| formula | space group | system | functional | remark | result | measured |
|---|---|---|---|---|---|---|
| Cs2AgYF6 | Fm-3m | on the lattice of Cs2NaYF6 | GGA-PBEsol | - | calculated band-gap energy 3.13 eV | - |
| O1-nickel dioxide | - | +1.5% biaxial strain in (0001), no Poisson relaxation | PBE+D3(BJ) | - | E_strain 5.063 meV per atom; average in-plane stress (tensile positive) 5.692 GPa | - |
| Re1 W7 | #12 | - | r²SCAN | doubtful: the k-mesh, or the interpolation on it, may be too coarse | unit-cell edge length c 5.479 Å | - |
| B3 In2 P1 Sb4 | #160 | - | rSCAN | - | calculated band-gap energy 0.00 eV | - |
| Hf2 O1 P2 Ti1 | #139 | - | GGA-PBEsol | - | average DOS within approximately ±0.2 eV of the Fermi level 0.723 states/eV per atom | - |
| InAlN2 | P-4m2 | - | GW (G0W0 from PBE) | - | calculated band-gap energy 2.02 eV | Al0.5In0.5N (alloy, wurtzite, P63mc): optical gap = 2.56 eV (film, sputtered on sapphire, degenerate n-type 10^20-10^21 cm-3, Burstein-Moss shifted) |
| As1 Cd1 P1 Ti1 | #160 | - | LDA | without LO-TO splitting | highest optical phonon frequency at Γ 434 cm^-1 | - |
| La2S2Te | I4/mmm | at 4 GPa | GGA-PBE | - | calculated direct gap Eg,dir 0.958 eV | - |